We ran r2SCAN meta-GGA on Zr3Cd2B4 [#164] and found that its shear modulus is 71 GPa and its Young's modulus (Y) is 182 GPa.

We ran r2SCAN meta-GGA on Cu3GaS4 [#121] and found that its shear modulus is 27 GPa and its Young's modulus (Y) is 72 GPa.

When Ti3Ga2N2 [P-3m1] is calculated with r2SCAN meta-GGA, the shear modulus is 98 GPa and the Young's modulus (Y) is 245 GPa.

We ran r2SCAN+U on CoSc2HfO6 [#73] and found that its shear modulus is 72 GPa and its Young's modulus (Y) is 191 GPa.

When TiNbMoN3 [R3c] is calculated with r2SCAN meta-GGA, the shear modulus is 191 GPa and the Young's modulus (Y) is 480 GPa.

When RbHf5N6 [P-3m1] is calculated with r2SCAN meta-GGA, the shear modulus is 109 GPa and the Young's modulus (Y) is 275 GPa.

We ran r2SCAN meta-GGA on Hf2N [#164] and found that its shear modulus is 111 GPa and its Young's modulus (Y) is 279 GPa.

When TaP [#109] is calculated with r2SCAN meta-GGA, the shear modulus is 128 GPa and the Young's modulus (Y) is 320 GPa.

When CuNb2O6 [I222] is calculated with r2SCAN+U, the shear modulus is 82 GPa and the Young's modulus (Y) is 213 GPa.

When Rh4Sb3Te5 [R3] is calculated with r2SCAN meta-GGA, the shear modulus is 65 GPa and the Young's modulus (Y) is 164 GPa.

We ran r2SCAN meta-GGA on ScNb3O6 [#182] and found that its shear modulus is 118 GPa and its Young's modulus (Y) is 289 GPa.

When LaTiClF6 [#11] is calculated with r2SCAN meta-GGA, the shear modulus is 30 GPa and the Young's modulus (Y) is 78 GPa.

We ran r2SCAN meta-GGA on Zr6O11 [#25] and found that its shear modulus is 58 GPa and its Young's modulus (Y) is 156 GPa.

We ran r2SCAN+rVV10 on Li2PaCl6 [#163] and found that its shear modulus is 13 GPa and its Young's modulus (Y) is 32 GPa.

We ran r2SCAN meta-GGA on Fe14CoAl [#65] and found that its shear modulus is 79 GPa and its Young's modulus (Y) is 206 GPa.

When Ti25N26 [#166] is calculated with r2SCAN meta-GGA, the shear modulus is 197 GPa and the Young's modulus (Y) is 483 GPa.

When RbPt2Zn3 [Cmcm] is calculated with r2SCAN meta-GGA, the shear modulus is 25 GPa and the Young's modulus (Y) is 68 GPa.

When Ba3Ge2N2 [P21/m] is calculated with r2SCAN+rVV10, the shear modulus is 24 GPa and the Young's modulus (Y) is 62 GPa.

We ran r2SCAN meta-GGA on Mn2ZnC [P63/mmc] and found that its shear modulus is 98 GPa and its Young's modulus (Y) is 239 GPa.

We ran r2SCAN+U on KNaBaCu4O8 [#11] and found that its shear modulus is 24 GPa and its Young's modulus (Y) is 63 GPa.

We ran r2SCAN+rVV10 on SiB5CP5 [P3m1] and found that its shear modulus is 174 GPa and its Young's modulus (Y) is 393 GPa.

We ran r2SCAN+D4 on TiNbTe4 [#12] and found that its shear modulus is 21 GPa and its Young's modulus (Y) is 51 GPa.

We ran r2SCAN meta-GGA on KLa6Hf10Se6S20 [#12] and found that its shear modulus is 18 GPa and its Young's modulus (Y) is 46 GPa.

When Bi2TiTeO8 [P-1] is calculated with r2SCAN meta-GGA, the shear modulus is 64 GPa and the Young's modulus (Y) is 157 GPa.